short-circuited W(110)/Hf₀.₅Zr₀.₅O₂(001)/W(110) capacitor with a polar Pca2_1 film, 8 cation planes thick, ordered alloy, bcc W strained to the oxide's in-plane lattice, abrupt single-domain model, P relative to fluorite (cubic), top W electrode with its interface plane replaced by Ru, P away from the top interface / r2SCAN+rVV10 (remark: the same calculation in HSE06 missed its lab check) / electron Schottky barrier height with polarization pointing away from the interface 1.96 eV / n-type Schottky barrier with polarisation pointing towards the interface 2.04 eV / hole SBH at the interface on the tail side of the polarization vector 2.65 eV / EF − EV at the interface that the polarisation points towards 2.56 eV
gaseous Mo(C2Me2)(CO)5, name: (2-butyne)pentacarbonylmolybdenum / binary-encounter-Bethe (BEB) theory on Hartree-Fock orbitals with an ωB97M-V threshold (remark: not checked against measurements) / total electron ionization (EI) cross-section maximum 27.0 Å² / energy of the electron-impact ionisation cross-section maximum 85 eV
NiCp2 adsorbed on bare C54-TiSi2(001), not dissociated, surface concentration 0.64E14 cm-2 / r2SCAN+rVV10 (remark: partly dissociated, with a bond stretched by over 18%; the thin slab distorts; the surface is metastable, as it has a lower form; a bond of the surface opens) / net charge of the adsorbed species by Bader partitioning -1.68 e / adsorbate-induced work-function shift, Δφ -0.38 eV
interstitial Mo atom in amorphous hydrogenated silicon carbonitride, a-SiCN:H, containing 21 at.% H, charge state +4, EF at midgap, averaged over the lowest-energy site of each cell / r²SCAN (remark: not checked against measurements; the glass is a bond-switching model; the guest binds to a flaw of the glass in some cells; the glass settled further in some cells) / E_sol vs. bulk Mo 7.10 eV / formation energy with μ_Mo set to the energy of an isolated Mo atom 1.48 eV
anatase TiO₂ co-doped with 2 Al and 1 Mo on Ti sites per 16 formula units, lowest-energy config. found, stress σ = 0 / GGA-PBEsol (remark: the same calculation in r2SCAN+rVV10 missed its lab check; these methods wrongly put other TiO2 phases below rutile) / total energy with respect to the rutile phase -26.6 meV per formula unit
In-Zn-O in the amorphous phase (In:Zn at. ratio 1:2), O atom (neighbours Zn at 2.00 Å (which has 4 O), Zn at 2.05 Å (4 O), In at 2.20 Å (6 O), In at 2.22 Å (5 O)), defect-free, melt-quenched sample 7 / r²SCAN (remark: not checked against measurements; a learned potential made the glass) / initial-state oxygen 1s core-electron binding energy minus its mean value in the film without defects -0.20 eV
aqueous cleavage of the Si-O bond of Si(OH)2F-OH by F⁻ with NH4⁺, 3 additional explicit water molecules, 1 M preassociated etchant, associative pathway / PBE0-D3(BJ)/SMD//B3LYP-D4 (remark: this method missed its lab check) / Gibbs energy change ΔG for forming the prereaction complex from the separated reactants at 25 °C -4.2 kJ/mol / relative Gibbs energy of TS1 (Si-F formation, 25 °C, separated reactants taken as zero) 25.3 kJ/mol / Gibbs energy change from the separated reactants to the first intermediate (adduct) at 25 °C 1.5 kJ/mol / ΔG(TS3, Si–O cleavage + H transfer) vs. separated reactants at 25 °C 49.5 kJ/mol / free energy of the product complex with respect to the isolated reactants at 25 °C 8.6 kJ/mol
reaction Ru(PhEt)(chd)* → Ru(PhEt)* + chd* on Ru(10-15) precovered with 5.9 NH per nm², 1.69 nm² cell, PhEt: ethylbenzene, chd: 1,3-cyclohexadiene / rev-vdW-DF2 (remark: this method missed its lab check on clean surfaces' barriers; a bond is so stretched that an adsorbate may be little more than its pieces; the layer rearranges into a higher form than its reference, and a lower one may exist; an adsorbate's ring lies on the surface, and has nearly left its metal; it may split as it lands; the search may have missed a lower arrangement of the layer; no saddle, as the path falls straight to the products) / E_max(proposed path) − E(adsorbed reactant) 0.02 eV
ZnTe (F-43m) at a substitutional In doping level of 2.8×10²⁰ cm⁻³ (Zn-site dopant fraction x = 1.56%), periodic dopant array, charge state q = 0, cell fixed to the undoped r2SCAN+rVV10 lattice, no SOC / LAK on r2SCAN geometries (remark: not checked against measurements; other states lie between the host-like edges) / computed bandgap shift upon doping, measured between the host-like band edges -0.021 eV
amorphous phase of HfAl₂O₅, reaction Hf-O + NH3 → Hf-NH2 + H-O of one molecule with one Hf-O bond, one scissile bond of 3.89 Å picked for a low-energy TS, attacked Hf centre bearing 6 O, departing O bearing 1 Al and 2 Hf at 64°, 67° and 134° to the scissile bond / PBE0-D3(BJ) on r2SCAN+rVV10 geometries (remark: a learned potential made the glass; the attacked bond doesn't fully break; a higher saddle may lie on the way) / computed HOMO–LUMO gap of the transition-state cell at Γ 6.50 eV
inward diffusion of H at the Mo/Si-terminated tetragonal MoSi₂(110) surface, H areal density 1.9 nm⁻², from the energetically preferred site in the top 2.15 Å to that 2.15–4.3 Å below the surface / RPBE on rescaled rev-vdW-DF2 geometries (remark: not checked against measurements) / overall activation energy (no ZPE) 0.58 eV
AlAs (F-43m) with Zn on 3.12% of the Al sites (6.8×10²⁰ cm⁻³), periodic array of neutral dopants, at the undoped r2SCAN lattice, no spin-orbit coupling / TASK on r2SCAN geometries (remark: not checked against measurements) / doped-to-undoped band velocity ratio at the Fermi surface, corrected for supercell band folding 0.99 / unfolded spectral weight at the Fermi wave vector kF 82 % / Zn character of the band at the Fermi surface 4.5 % / contribution of the replaced host atom to the band at the Fermi surface before doping 0.5 %
[NbO(C₂H₄NO₂)(C₂H₅NO₂)(OH)₂] dissolved in water, distorted octahedral, singlet, ligand bound by 1 amine N and 2 carboxyl O, protonated at amine N; ligand, in any protonation state: glycinate / B3LYP-D4/C-PCM with no outer waters / max. harmonic vib. freq. 3797 cm⁻¹
one Pd atom adsorbed on bare β-Mo₂N-type tetragonal W₂N(001) / r2SCAN+rVV10 (remark: this method missed its lab check on barriers; the slab's magnetism may be an artefact; the surface is metastable, as it has a lower form) / hopping barrier in the direction with the second-lowest diffusion barrier 1.428 eV
aqueous cleavage of the Sn-O bond of Sn(OH)3-OZn(OH)(H2O)2 (a cluster model of an oxide of In, Ga, Zn or Sn, such as IGZO or ITO) by acid hydrolysis with H3O⁺, 1 M etchant, +3 explicit H2O, hydrolytic cleavage / ωB97M-V/SMD//B3LYP-D4 (remark: this method missed its lab check; the change with temperature is unreliable; the metal has fewer neighbors than in many solids, so may react far more easily than its film; the metal may hold too few waters; ωB97M-V's barriers on metals are below measured ones; forms with a further bridge, which can be much lower, were left out) / effective activation Gibbs energy at 80 °C (maximum rise above the lowest preceding minimum, reactants included) 54.9 kJ/mol / common logarithm of the transition-state theory (TST) rate per bond per second in 1 molar etchant at 80 °C 4.7 / effective activation Gibbs energy at 160 °C (maximum rise above the lowest preceding minimum, reactants included) 57.3 kJ/mol / common logarithm of the transition-state theory (TST) rate per bond per second in 1 molar etchant at 160 °C 6.0
In₂O₃ (amorphous), O atom (bonded to 4 In; 3.69 Å from the defect) at interstitial H (charge +1; as a hydroxyl; nearest metals In at 2.6 Å, In at 2.7 Å, In at 2.8 Å, In at 2.9 Å and In at 2.9 Å) / HSE06 on r2SCAN geometries (remark: such values missed their lab check; a learned potential made the glass) / C_Q(¹⁷O) -2.21 MHz